Compound & Symmetry & observed & Theory & Remark & Result \\
\hline
SnV$_{2}$C MAX phase & - & - & DFT-r2SCAN & - & electron-phonon resistivity at 300 K 24.6 micro-ohm cm \\
ZrVP & I4/mmm & - & DFT-r2SCAN & the magnetic order is undecided & net magnetization 0.00 μB/atom \\
Ir$_{3}$Fe & I4/mmm, tetragonal & - & DFT-r2SCAN & - & calculated band-gap energy 0.00 eV \\
OsBaN & P4/mmm, tetragonal & - & r2SCAN+D3 & - & volume per atom 21.5 Å3/atom \\
Ni$_{2}$PrAs$_{2}$ & I4/mmm, tetragonal & - & a learned potential, quasi-harmonic to first order, on a structure that the potential relaxed and DFT didn't & - & coefficient of linear thermal expansion parallel to c at 300 K (machine learning force field) 6.0 10⁻⁶/K \\
PtCaO$_{2}$ & P4/mmm, tetragonal & - & DFT-r2SCAN & - & density 8.53 g/cm^3; energy above the convex hull of competing phases 247 meV/atom; cohesive energy 5.05 eV/atom; electronic DOS g(E$_{F}$) 0.34 per eV per atom \\
sodium bromite & P2$_{1}$/c, monoclinic & - & DFT-r2SCAN & - & net magnetization 0.00 μB/atom \\
TiNa$_{2}$Br$_{6}$ & R-3, rhombohedral & - & r2SCAN+rVV10 & - & volume per atom 28.2 Å3/atom \\
PbSO4 & Cmcm & PbSO4 (Pnma): density 6.23 g/cm³, cohesive energy 4.1291 eV per atom (standard enthalpy of atomisation at 298 K) & DFT-r2SCAN & - & density 5.52 g/cm^3; cohesive energy 4.43 eV/atom \\
In$_{2}$CuLiS$_{4}$ & I-4, tetragonal & - & PET-OMAD, quasi-harmonic to first order (on a structure that the potential relaxed and DFT didn't) & - & average linear thermal expansion coefficient at 300 K (machine-learning potential) 7.5 10⁻⁶/K; mean linear thermal expansion coefficient from 300 to 1000 K predicted by a machine-learning potential 8.8 10⁻⁶/K; average Grüneisen parameter at 300 K from a machine-learning potential 0.68; MLIP-predicted coefficient of thermal expansion α$_{a}$ at 300 K 12.1 10⁻⁶/K; α$_{b}$ (300 K, MLIP) 12.1 10⁻⁶/K; coefficient of linear thermal expansion parallel to c at 300 K (machine learning force field) -1.8 10⁻⁶/K \\
Ga$_{2}$MgCa$_{2}$N$_{4}$ & Cm, monoclinic & - & DFT-r2SCAN & - & E$_{f}$ -0.81 eV/atom \\
Be$_{3}$Li$_{2}$K$_{2}$F$_{10}$ & P2$_{1}$2$_{1}$2, orthorhombic & - & DFT-HSE06 & - & calculated band-gap energy 8.65 eV \\